crystal  space group  theory  net moment [μB per atom]
PbMg15Zn16S32  I-4m2  r²SCANh  0.00
V8Y7AsO32  #82  r2SCAN  0.00
Rh2V3  #139  r2SCAN  0.00
Ag8Zn15Al8SnO32  I-4  r²SCANh  0.00
β-indium monoselenide  -  LDA  0.00
CuCrTeO6  Pnn2  r²SCAN+U  0.11
Sr4Mn3O10  Cmce  r²SCAN+U  0.00
Ag4ScGa3S8O32  #12  r²SCANh  0.00